DFT results

## CaMg2H6 [P4/mmm]
HSE06 results
HSE06 frequency of the strongest IR mode: 583 cm-1
HSE06 IIR of the most intense line: 7489 km/mol per formula unit
volume-normalized sum of all IR mode intensities calculated with HSE06: 159.25 km/mol per Å³
HSE06-calculated ratio of the strongest infrared line's strength to the summed strength of all lines: 44 %
maximum phonon frequency ω_max at Γ (HSE06, no NAC): 1775 cm-1

## ScAlCO [P6_3mc]
HSE06 results
HSE06 frequency of the strongest IR mode: 607 cm-1
HSE06 IIR of the most intense line: 2623 km/mol per formula unit
volume-normalized sum of all IR mode intensities calculated with HSE06: 129.81 km/mol per Å³
HSE06-calculated ratio of the strongest infrared line's strength to the summed strength of all lines: 44 %
maximum phonon frequency ω_max at Γ (HSE06, no NAC): 834 cm-1

## InSiS3 [P-31m]
HSE06+D3 results
HSE06 frequency of the strongest IR mode: 537 cm-1
HSE06 IIR of the most intense line: 971 km/mol per formula unit
volume-normalized sum of all IR mode intensities calculated with HSE06: 18.34 km/mol per Å³
HSE06-calculated ratio of the strongest infrared line's strength to the summed strength of all lines: 51 %
maximum phonon frequency ω_max at Γ (HSE06, no NAC): 612 cm-1